Within r2SCAN ΔSCF, a Zn atom (neighbours O at 1.89, 2.09 and 2.11 Å; H at 1.67 Å; nearest metal Ga at 2.70 Å; 1.67 Å from the defect) at an O vacancy holding one H (charge -1; as H on metal; the missing O was bonded to 2 Ga and 1 Zn; nearest metals Ga at 1.4 Å, Ga at 1.8 Å, Zn at 2.8 Å, Ga at 3.2 Å and Ga at 3.3 Å) in amorphous Ga-Zn-O with Ga:Zn = 5:1 (remark: not checked against measurements; a learned potential made the glass; metals trap two of the electrons; without the cell's charged background, about 0.2 eV higher per unit of positive charge) is found to have an EB(Zn 2p) − ⟨EB(Zn 2p, defect-free film)⟩ of 0.18 eV. Within HSE06 (relaxed in HSE06), the V_O+H complex in a-InTiO with In:Ti = 5:1 (remark: a learned potential made the glass; not checked against measurements; in r2SCAN it would probably ionise first at some sites) is found to have a standard deviation over sites of the lowest single-hop barrier, charge +1, from H on metal to a hydroxyl of 0.46 eV and a site-to-site standard deviation of the lowest H hopping barrier, metal-to-metal hops, q = +1 of 0.70 eV. Within RPBE//rev-vdW-DF2, the reaction NbF5* → NbF4* + F* on Si-terminated NbSi2(10-12) precovered with 13.7 Si per nm² (1.53 nm² cell) (remark: a ligand has nearly left the adsorbed molecule; the layer has a lower arrangement that the search missed; the top lies below the separated reactants or products) is found to have a transition-state energy relative to the adsorbed reactant of -0.04 eV. gaseous BHI2 (name: diiodoborane) was studied in binary-encounter-Bethe (BEB) theory on G0W0 levels//ωB97X-D3(BJ) (remark: not checked against measurements), where its 70 eV total electron ionisation (EI) cross-section equals 13.0 Å², its 100 eV total electron ionisation (EI) cross-section equals 11.9 Å², its 200 eV total electron ionisation (EI) cross-section equals 8.58 Å², its 500 eV total electron ionisation (EI) cross-section equals 4.69 Å² and its 1000 eV total electron ionisation (EI) cross-section equals 2.76 Å². an α-In2Se3-type single layer of GaInS2Se whose five atomic planes run S, Ga, Se, In, S from the bottom up (reversed form (fourfold metal above) on the polar form's lattice, polar form being the one with its fourfold metal below) was studied in HSE06 on r2SCAN+rVV10 geometries (remark: not checked against measurements), where its calculated Eg equals 1.82 eV. Within r²SCAN, an O atom (neighbours Zn at 1.99 Å (which has 4 O), In at 2.11 Å (6 O), In at 2.12 Å (5 O); 3.23 Å from the defect) at an O vacancy (charge 0; the missing O was bonded to 3 In and 1 Zn; nearest metals In at 2.0 Å, In at 2.2 Å, In at 2.5 Å, Zn at 3.3 Å and In at 3.5 Å) in amorphous In-Zn-O with In:Zn = 5:1 (remark: not checked against measurements; a learned potential made the glass; it may ionize in a larger cell; with the core hole its sign may differ) is found to have an O 1s binding energy shift without final-state effects, relative to the O average in the defect-free film of 0.04 eV and an initial-state oxygen 1s core-electron binding energy minus that of the same atom without the defect of -0.40 eV. Within GGA-PBEsol, the band of the Si-O stretch of OH bonded to Si (mixed with the bend of OH bonded to Si; motion of the slab's own bonds; the higher in wavenumber of 2 such; one mode per cell) at the reacting site before the step O-H* + Hf(NMe2)4 → O-Hf(NMe2)3* + HNMe2 on Si0.5Ge0.5(100) surface with OH on the dimer Si and H on the dimer Ge, in a zigzag pattern along each row (supercell cross-section 1.2 nm²) (remark: not checked against measurements; one random arrangement of the alloy; rough, from few k-points) is found to have an in-plane infrared intensity Ix + Iy per cell of 4.4 km/mol. An O atom (bonded to 2 In and 2 Ga; 2.77 Å from the defect) at interstitial H (charge -1; as H on metal; nearest metals Ga at 1.5 Å, Ga at 1.9 Å, Ga at 2.8 Å, In at 3.0 Å and Ga at 3.1 Å) in amorphous In-Ga-O with In:Ga = 1:2 was studied in r²SCAN (remark: not checked against measurements; a learned potential made the glass; usually not the lowest form at this charge; without the cell's charged background, about 0.2 eV higher per unit of positive charge; with the core hole its sign may differ), where its O 1s binding energy shift without final-state effects, relative to the O average in the defect-free film equals 0.59 eV and its initial-state oxygen 1s core-electron binding energy minus that of the same atom without the defect equals -0.05 eV. Within PBEsol on r2SCAN+rVV10 geometries, the (010) 180° DW in polar Pca21-phase Hf0.875Zr0.125O2 (tetragonal distortion of opposite sign in the two domains, polar layers at the same height, Pbca locally, 1 random configuration, cell size 168 sites) (remark: not checked against measurements) is found to have a σDW of -31 mJ/m² and an average barrier for the planar wall to advance one step, O not leaving its cation tetrahedron of 577 mJ/m². Within harmonic transition-state theory on optB88-vdW//rev-vdW-DF2, the cleavage of adsorbed SiH2Cl2 to adsorbed SiHCl2 plus adsorbed H on Ru/Si-terminated CsCl-type RuSi(110) precovered to 3.1 PF3 per nm² (cell cross-section 0.97 nm^2) (remark: the same calculation in rev-vdW-DF2 missed its lab check on clean surfaces' barriers; it may split as it lands) is found to have a lg(k_fwd/s⁻¹) at 200 °C of 11.2, a lg(k_fwd/s⁻¹) at 300 °C of 11.6 and a lg(k_fwd/s⁻¹) at 400 °C of 11.8. Within RPBE on rescaled r2SCAN geometries, the Co-N pair (Co on Al's site and interstitial N) in Al (space group Fm-3m) (108-site supercell, 4.30 Å apart, sharing 1 host neighbour, N beside 4 Al) (remark: not checked against measurements; may not be converged with the k-mesh) is found to have a binding energy Eb (positive values indicate an attractive interaction) of 0.008 eV. a C5H4Me adsorbate layer on the (100) facet of Rh (cell cross-section 1.82 nm^2) was studied in optB88-vdW//rev-vdW-DF2 (remark: not checked against measurements), where its ΔEf per adsorbate at 0.6 nm^-2 vs. CH4(g) and H2(g), mean equals 3.64 eV, its ΔEf per adsorbate at 1.1 nm^-2 vs. CH4(g) and H2(g), mean equals 3.68 eV, its ΔEf per adsorbate at 1.7 nm^-2 vs. CH4(g) and H2(g), mean equals 3.71 eV, its ΔEf per adsorbate at 2.2 nm^-2 vs. CH4(g) and H2(g), mean equals 3.73 eV and its ΔEf per adsorbate at 2.8 nm^-2 vs. CH4(g) and H2(g), mean equals 3.84 eV. Within PBEsol on HSE06 geometries, C on B's site next to N on B's site in h-BN (space group P63/mmc) (at the measured lattice, charge 0, spin 1/2, about C1 symmetry, nucleus: N with 2 N at 1.40 to 1.41 Å, part of the defect and with the most spin) is found to have a ¹⁴N isotropic hyperfine coupling constant of 24.2 MHz, a ¹⁴N dipolar HFCC A_dip (A∥ = A_iso + 2A_dip) of 34.0 MHz, a ¹⁴N quadrupole coupling constant e²qQ/h of 4.31 MHz and a Voronoi atomic spin population ρ of 0.567 electrons. Within transition-state theory on HSE06-D3(BJ)//r2SCAN+rVV10, the reaction AsH3(g) → AsH2* + H* (dissociative adsorption; AsH2 goes to the Ga atom and H to the Sb atom) at two bonded surface atoms (bare Ga and bare Sb) on adsorbate-free GaAs(110) (periodic surface cell, 1.35 nm²) (remark: r2SCAN+rVV10 missed its lab check on barriers) is found to have a lg(r/s⁻¹) per free surface site, gas → TS, 1 Torr, 400 °C of 0.0, a lg(r/s⁻¹) per free surface site, gas → TS, 1 Torr, 550 °C of 0.5, a lg(r/s⁻¹) per free surface site, gas → TS, 1 Torr, 700 °C of 1.0, a log10(k/s⁻¹) from the adsorbed state at 400 °C of 4.5, a log10(k/s⁻¹) from the adsorbed state at 550 °C of 6.0 and a log10(k/s⁻¹) from the adsorbed state at 700 °C of 7.1. Ti on Si's site near the interface of pseudomorphic Si0.75Ge0.25 on Si(001) (2.0 Å from interface 1 into the Si, bonded to 4 Si atoms) was studied in HISS (remark: one site in one model), where its thermodynamic charge-state transition energy (0/-1) from the valence band top of Si0.75Ge0.25 equals 0.68 eV. A Zn atom (bonded to 4 O; 3.01 Å from the defect) at an O vacancy holding one H (charge -1; as H on metal; the missing O was bonded to 5 Zn; nearest metals Zn at 2.0 Å, Zn at 2.0 Å, Zn at 2.2 Å, Zn at 2.4 Å and Zn at 2.5 Å) in amorphous Ga-Zn-O with Ga:Zn = 1:5 was studied in r²SCAN (remark: such values missed their lab check; a learned potential made the glass; it may ionize in a larger cell; metals trap two of the electrons, and in HSE06 such forms are almost never as stable as charge +1), where its ⁶⁷Zn quadrupolar coupling constant C_Q equals 33.1 MHz and its ηQ equals 0.19. A Hg_Si center in β-Si3N4 (charge +1, spin 3/2, about C1 symmetry, nucleus: N with 2 Si at 1.71 Å and 1 Hg at 2.15 Å, 3.19 Å from the atom with the most spin) was studied in HSE (remark: the ground state is unsure), where its ¹⁴N principal hyperfine coupling constant (smallest in magnitude) equals -2.82 MHz, its ¹⁴N HFC principal value Aii (second largest in magnitude) equals -3.47 MHz, its A(¹⁴N) principal value (largest in magnitude) equals 27.2 MHz and its part of the ¹⁴N hyperfine constant a_iso due to core-electron spin polarization equals -10.3 MHz. the wet-chemical oxidation of the Si-H bond in a Si(SiH3)(OH)2-H cluster representing silicon by aqueous ClO⁻ (multistep oxidation in 1 M etchant with 3 extra explicit solvent waters) was studied in DLPNO-CCSD(T)/CBS//B3LYP-D4 plus ωB97M-V/SMD solvation (remark: this method missed its lab check; only the oxidant's O transfer was searched, and its Cl transfer may be much faster), where its Gibbs free energy of activation ΔG‡ at 25 °C for the greatest climb from the reactants or any previously reached minimum equals 63.2 kJ/mol and its log10 of the Eyring rate constant per bond (s⁻¹) at 25 °C and 1 M etchant equals 1.7. Within r²SCAN, a Be_N center in TaN (space group P-62m, No. 189) is found to have a QTAIM atomic charge q(Be) of 0.94 e, a magnetic moment on the Be atom of 0 μ_B, a relaxation volume of 5.2 Å^3, a shortest Be-Ta interatomic distance of 2.19 Å and a shortest Be-N interatomic distance of 2.79 Å. Within HSE, an O vacancy with added 2 F near the interface of SiO2 on Si0.75Ge0.25(001) strained to Si (in the Si0.75Ge0.25, 0.3 Å away from interface 1) (remark: one site in one model) is found to have a net magnetic moment (spin only) in charge state +2 of 0.00 μ_B. Within HSE, Ca_Al–N_O in corundum (Al2O3) (charge +1, spin 1/2, about C1 symmetry, nucleus: Al with 6 O at 1.83 to 2.01 Å, 2.63 Å from the atom with the most spin) (remark: this charge is never the stable one; the isotropic part lacks core polarization) is found to have a ²⁷Al isotropic hyperfine coupling constant of 16.2 MHz and a ²⁷Al anisotropic hyperfine constant b (A∥ = a + 2b) of 1.70 MHz. Within HSE, a Ti_i center in AlInP2 (space group P-4m2, No. 115) (remark: a lower state may be missing; this method missed its lab check) is found to have a highest stable defect charge state of 3 e and a lowest stable defect charge state of 0.00 e. Within HSE, Mo on In's site in bixbyite In2O3 (space group Ia-3) (C2-symmetric In site, charge +2, 1 unpaired electron) is found to have an on-site spring constant k_min of molybdenum in the most compliant direction of 29.4 eV/Å², an on-site force constant of Mo along the intermediate principal axis of 32.9 eV/Å² and an on-site force constant of Mo along the stiffest direction of 35.3 eV/Å². the reaction Al(CH3CH(CH2)CH3)3(g) + 3 Cu(P(CH3)3)Cp(g) → Cu3Al(s) + 3 CpH(g) + 3 CH3C(CH2)CH3(g) + 3 P(CH3)3(g) was studied in ωB97M-V with measured sublimation enthalpies and rev-vdW-DF2's formation energy of the solid (remark: this method missed its lab check), where its heat of reaction at 298 K (ΔH) equals 0.61 eV.